Bi$_4$Te$_2$O$_9$Br$_2$ in No. 99 | r²SCAN+rVV10 | frequency of the softest optical mode at the Brillouin-zone center -40 cm^-1 | highest zone-centre vibrational frequency including the LO shift 771 cm^-1
Ga$_2$Sb$_2$Te$_5$ in No. 156 | r²SCAN+rVV10 | frequency of the softest optical mode at the Brillouin-zone center 16 cm^-1 | highest zone-centre vibrational frequency including the LO shift 277 cm^-1
LiTl$_2$LaCl$_6$ in No. 225 | r²SCAN+rVV10 | frequency of the softest optical mode at the Brillouin-zone center -66 cm^-1 | highest zone-centre vibrational frequency including the LO shift 328 cm^-1
ordered KI$_{1.5}$Br$_{0.5}$ in No. 12 | r²SCAN+rVV10 | frequency of the softest optical mode at the Brillouin-zone center 34 cm^-1 | highest zone-centre vibrational frequency including the LO shift 171 cm^-1